Simulation summary

| crystal | space group | system | method | remark | result |
|---|---|---|---|---|---|
| gas-phase electron-impact dissociative ionization e + COBr → CO⁺ + Br + 2e | - | - | CCSD(T)//ωB97X-D3(BJ) | not checked against measurements | reaction threshold energy from thermochemistry at 0 K 13.83 eV |
| the gas-phase ion-pair formation e⁻ + GeCl2(NMe2) → GeCl(NMe2)⁺ + Cl⁻ + e⁻ | - | - | B2GP-PLYP-D3(BJ)//ωB97X-D3(BJ) | not checked against measurements | reaction threshold energy from thermochemistry at 0 K 6.84 eV |
| TaF5 adsorbate on non-crystalline HfO2 with an areal density of 6.7 OH groups per nm² | - | undissociated, 0.84 molecules/nm² | r2SCAN+rVV10 | one small patch, and a learned potential made the glass | minimum F-Hf distance between adsorbate F and surface Hf 2.15 Å; minimum Ta-O distance between adsorbate Ta and surface O 2.10 Å; length of the shortest O-H···F H-bond, measured from the surface H atom to the acceptor 2.19 Å; maximum change in Ta–F bond length upon adsorption 0.236 Å |
| one Co atom on free-standing monolayer 1H-MoTe2 with two Te vacancies, one in each face and as close as they can be | - | - | HSE06+rVV10 on r2SCAN+rVV10 geometries | not checked against measurements; assumes that the spin changes freely; leaving the opening costs more | ΔE‡ for passage through the sheet, relative to the landing site 0.89 eV |
| H-terminated Si(111) (one H per surface Si atom) | - | etch step (*Si)SiH3 + HF(g) + H2O(g) → *SiH + H2O(g) + SiH3F(g) (HF breaking the last Si-Si back bond, with H2O as the proton's relay), periodic slab with a lateral area of 1.15 nm² | r2SCAN+rVV10 | - | vibrational zero-point correction to ΔE‡ with respect to the pre-reaction adsorption complex 0.05 eV; change in zero-point energy from the separated reactants to the transition state 0.19 eV; zero-point correction ΔE_ZPE to the adsorption energy of the co-adsorbed reactant pair 0.14 eV; zero-point vibrational energy (ZPVE) correction to the reaction energy, with reactants and products at infinite separation 0.03 eV |
| zinc selenide (ZnSe) | - | Sn at the Se position (Sn_Se) | DD-RSH-CAM | - | d_min(Sn–Zn), q = 0 2.56 Å; tin displacement from the lattice site in the 0 charge state 0.07 Å; d_min(Sn–Zn), q = -1 2.49 Å; tin displacement from the lattice site in the -1 charge state 0.07 Å; d_min(Sn–Zn), q = -2 2.46 Å; tin displacement from the lattice site in the -2 charge state 0.06 Å |
| Ir | #225 | Al-H pair (Al on Ir's site and interstitial H), 108-site supercell, pair separation 1.83 Å, 3 common host neighbors, H coordinated by 3 Ir | r2SCAN | - | excess relaxation volume of the pair over the two separated defects combined 0.7 Å3; max. displacement of a matrix atom 0.08 Å; Bader charge on Al 2.25 e; closest Al-Ir contact 2.59 Å; off-center displacement of Al 0.19 Å; Bader charge on H -0.31 e |
| Ru(PF3)2/RuSi(110) (CsCl-type, Ru/Si-terminated) | - | - | r2SCAN+rVV10//rev-vdW-DF2 | the same calculation in rev-vdW-DF2 missed its lab check | formation energy referenced to solid Ru and gas-phase HF, PH3 and H2 -5.18 eV |
| hydrogen interstitial (H_i) in amorphous In-Zn oxide with In:Zn = 2:1 | - | charge state 0, H bonded to Zn (1.72 Å), closest O 2.31 Å away from H | r2SCAN | a learned potential made the glass | Bader charge on H -0.11 e |
| oxygen vacancy in amorphous indium–zinc oxide (In:Zn atomic ratio 1:1) | - | 162-atom cell, configuration 6 | r2SCAN | a learned potential made the glass; not checked against measurements | mean O-site energy relative to the most stable form identified, over all O sites, +2 charge state, local relaxations only 1.25 eV; std. dev. of the energy over all O sites, charge +2, locally relaxed structures 0.57 eV |
| NiCp2 adsorbed on bare Rh(111) | - | undissociated, 1.01 molecules/nm² | r2SCAN+rVV10 | partly dissociated, with a bond stretched by over 18%; the clean slab may have lower forms | minimum Ni-Rh distance between adsorbate Ni and surface Rh 2.39 Å; minimum C-Rh distance between adsorbate C and surface Rh 2.10 Å; maximum change in Ni–C bond length upon adsorption 2.577 Å; largest change in carbon-carbon bond length on adsorption 0.068 Å; maximum change in C–H bond length upon adsorption 0.022 Å |
| amorphous InGaZnO4 (cooled at 270 K/ps) | - | In atom (bonded to 5 O; 3.97 Å from the defect) at interstitial H (charge -1; as H on metal; nearest metals Zn at 1.6 Å, In at 2.1 Å, Ga at 2.3 Å, Ga at 2.9 Å and Ga at 3.0 Å) | r2SCAN | such values missed their lab check, which had only other elements; a learned potential made the glass; usually not the lowest form at this charge | ¹¹⁵In C_Q 344 MHz; quadrupolar asymmetry 0.84 |
| dried amorphous SiO2, with strained, exposed Si and 1.4 free OH per nm² | - | Si atom (in C3H7Cl2Si; bonded to C and 2 Cl, and to O of the surface) of reacted Si(nPr)Cl3 (split into C3H7Cl2Si (on O) and Cl (on Si)), coverage 0.69 per nm² | HSE06 ΔSCF on r2SCAN+rVV10 geometries | its lab check passed, but had no case like this; one small patch, and a learned potential made the glass; the surface is metastable, as it has a lower form; other products may be lower | BE(Si 2p3/2) relative to E_vac of the surface prior to adsorption (single-line experimental calibration) 108.41 eV; Si 2p3/2 binding energy shift relative to the substrate peak -0.44 eV |
| La-Ga compound La3Ga | #221 | structure optimized with r2SCAN | PBEsol + Boltzmann transport with a constant mean free path | not checked against measurements; the lattice has imaginary phonons at 295 K in one or more functionals | transverse orbital magnetoresistance Δρ/ρ at Bλ = 100 T nm (averaged over three axes) 1.8 %; transverse orbital magnetoresistance Δρ/ρ at Bλ = 1000 T nm (averaged over three axes) 44 %; orbital magnetoresistance with field parallel to current (average of three axes, B times mean free path = 100 T nm) 1.5 %; orbital magnetoresistance with field parallel to current (average of three axes, B times mean free path = 1000 T nm) 35 % |
| gas-phase dissociative electron attachment e⁻ + Mo(iPrCp)H2 → Mo(iPrCp)H⁻ + H | - | - | ωB97M-V//ωB97X-D3(BJ) | not checked against measurements; a ground state's spin is unsure | reaction threshold energy from thermochemistry at 0 K 2.01 eV |
| bond scission step CF3C(O)CHC(CF3)O* → CF3C(O)CC(CF3)O* + H* on Ru(0001) | - | hfac: hexafluoroacetylacetonate | r2SCAN+rVV10//rev-vdW-DF2 | the same calculation in rev-vdW-DF2 missed its lab check | intrinsic activation energy of the surface step, from the adsorbed reactant 0.96 eV |